trigonal PbAl₂Te₃ (P-3m1) (element: Te) was studied in r2SCAN, initial state alone, where its average Te 3d5/2 binding energy in the initial-state approximation equals 572.66 eV and its largest initial-state Te 3d5/2 core-level shift between any two sites equals 1.34 eV.

Tl2Ga2Te3 (R-3m) (element: Te) was studied in r2SCAN, initial state alone, where its average Te 3d5/2 binding energy in the initial-state approximation equals 572.40 eV and its largest initial-state Te 3d5/2 core-level shift between any two sites equals 1.56 eV.